With RPBE+D3, we obtain for AuIn2 in No. 225 an electronic density of states near the Fermi level (within about 0.2 eV) of 0.357 states/eV per atom and a ⟨v_F⟩ of 11.36 10⁵ m/s.
With PBEsol, we obtain for ZrGa3 in I4/mmm an electronic density of states near the Fermi level (within about 0.2 eV) of 0.276 states/eV per atom, a ⟨v_F⟩ of 7.348 10⁵ m/s, a direction-averaged Drude plasma frequency of 5.104 eV, an intraband plasma frequency ω_p (E ∥ ab) of 5.246 eV, a c-axis unscreened plasma energy of 4.807 eV and a direction-averaged resistivity scaling figure of merit (ρ_0λ) of 15.19 10⁻¹⁶ Ω m².
Calculations on rock-salt ScSb in Fm-3m with LDA yield an electronic density of states near the Fermi level (within about 0.2 eV) of 0.185 states/eV per atom and a ⟨v_F⟩ of 6.960 10⁵ m/s.
With PBEsol, we obtain for WCo2Ag in No. 123 an electronic density of states near the Fermi level (within about 0.2 eV) of 1.321 states/eV per atom, a ⟨v_F⟩ of 2.085 10⁵ m/s, a Voigt–Reuss–Hill shear modulus of 61.51 GPa, a Hill Young's modulus E_H of 170.6 GPa, a C11 of 350.1 GPa and a C12 of 154.1 GPa.
With PBEsol, we obtain for rock-salt LaSe (+0.5% equibiaxial strain in (001)) an electronic density of states near the Fermi level (within about 0.2 eV) of 0.606 states/eV per atom, a ⟨v_F⟩ of 6.741 10⁵ m/s, a direction-averaged Drude plasma frequency of 5.454 eV, an intraband plasma frequency ω_p (E ∥ ab) of 5.425 eV, a c-axis unscreened plasma energy of 5.512 eV and a direction-averaged resistivity scaling figure of merit (ρ_0λ) of 11.76 10⁻¹⁶ Ω m².
With r2SCAN, we obtain for Mo2CSi in No. 187 an electronic density of states near the Fermi level (within about 0.2 eV) of 0.351 states/eV per atom, a ⟨v_F⟩ of 4.513 10⁵ m/s, a Voigt–Reuss–Hill shear modulus of 154.5 GPa, a Hill Young's modulus E_H of 389.0 GPa, a C11 of 407.8 GPa and a C12 of 174.4 GPa.
With PBEsol, we obtain for HfCd3 in No. 139 an electronic density of states near the Fermi level (within about 0.2 eV) of 0.690 states/eV per atom, a ⟨v_F⟩ of 4.514 10⁵ m/s, a direction-averaged Drude plasma frequency of 4.759 eV, an intraband plasma frequency ω_p (E ∥ ab) of 4.637 eV, a c-axis unscreened plasma energy of 4.993 eV and a direction-averaged resistivity scaling figure of merit (ρ_0λ) of 11.91 10⁻¹⁶ Ω m².
With PBE, we obtain for CsCl-type RuSi in Pm-3m an electronic density of states near the Fermi level (within about 0.2 eV) of 0.126 states/eV per atom, a direction-averaged Drude plasma frequency of 5.729 eV and a direction-averaged resistivity scaling figure of merit (ρ_0λ) of 16.87 10⁻¹⁶ Ω m².
With LDA, we obtain for Pb2ZnSe2Te in No. 139 an electronic density of states near the Fermi level (within about 0.2 eV) of 0.119 states/eV per atom, a Voigt–Reuss–Hill shear modulus of 22.74 GPa, a Hill Young's modulus E_H of 60.28 GPa, a C11 of 94.55 GPa, a C12 of 50.40 GPa and a C13 of 23.92 GPa.
With PBE, we obtain for 211 MAX phase Ti2AlC (pressure: 10 GPa) an electronic density of states near the Fermi level (within about 0.2 eV) of 0.349 states/eV per atom.
Calculations on InGaNAs in Pmm2 with PW91 yield an electronic density of states near the Fermi level (within about 0.2 eV) of 0.237 states/eV per atom and a ⟨v_F⟩ of 5.127 10⁵ m/s.
With PBE, we obtain for fcc Re an electronic density of states near the Fermi level (within about 0.2 eV) of 0.837 states/eV per atom, a ⟨v_F⟩ of 7.459 10⁵ m/s, a direction-averaged Drude plasma frequency of 9.687 eV and a direction-averaged resistivity scaling figure of merit (ρ_0λ) of 4.427 10⁻¹⁶ Ω m².